When Pnnm OsAs2(101) on P-4m2 InGaAs2(100) [zincblende (110)] is calculated with r2SCAN+rVV10, the work of separation is 1.54 J/m2, the shortest distance across the interface is 2.44 Å and the interface dipole is 0.19 eV.

We ran r2SCAN+rVV10 on R-3 MnTiO3(01-12) on Pmc21 InGaN2(010) [wurtzite (10-10)] and found that its work of separation is 1.50 J/m2, its shortest distance across the interface is 2.08 Å and its interface dipole is 0.12 eV.

When trigonal Si$_{3}$N$_{4}$(10-10) with a tetragonal BaTiO$_{3}$(110) overlayer is calculated with r2SCAN+rVV10, the work of separation is 2.75 J/m2, the shortest distance across the interface is 1.67 Å and the interface dipole is -3.22 eV.

When P-6m2 WC(10-10) on P-3m1 Rb2PtC2(10-10) is calculated with r2SCAN+rVV10 (remark: this method failed a lab check: work of separation), the work of separation is 0.60 J/m2.

When RbLuS$_{2}$(0001) with a PrNbO$_{4}$(22-1) overlayer is calculated with r2SCAN+rVV10, the work of separation is 0.24 J/m2, the shortest distance across the interface is 2.91 Å and the interface dipole is 1.44 eV.

When ZnAs$_{2}$(100) with a NiSi$_{2}$(110) overlayer is calculated with r2SCAN+rVV10 (remark: this method failed a lab check: work of separation), the work of separation is 0.95 J/m2.

When RbTmO$_{2}$(0001) with a Mo$_{2}$C(101) overlayer is calculated with r2SCAN+rVV10 (remark: this method failed a lab check: work of separation), the work of separation is 0.45 J/m2.

When MnPt(110) with a MgPd(110) overlayer is calculated with r2SCAN+rVV10, the work of separation is 2.86 J/m2, the shortest distance across the interface is 2.56 Å and the work function difference (film minus the substrate) is -0.47 eV.

We ran r2SCAN+rVV10 on Fm-3m TbAs(100) on F-43m AlAs(110) (remark: this method failed a lab check: work of separation) and found that its work of separation is 0.58 J/m2.

When Cu$_{3}$TaS$_{4}$(110) with a ZrTe$_{3}$(10-1) overlayer is calculated with r2SCAN+rVV10 (remark: this method failed a lab check: work of separation), the work of separation is 0.61 J/m2.

When Fm-3m NiSi2(110) on P4/nmm WO3(001) is calculated with r2SCAN+rVV10 (remark: this method failed a lab check: work of separation), the work of separation is 1.17 J/m2.

We ran r2SCAN+rVV10 on a Cd(0001)/Co-ended CoSi(111) (FeSi structure) stack and found that its work of separation is 1.68 J/m2, its interfacial work of adhesion (bounded above by 2γ of the metal) is 0.92 J/m2, its equilibrium contact angle is 0 degrees and its interlayer distance at the interface is 1.75 Å.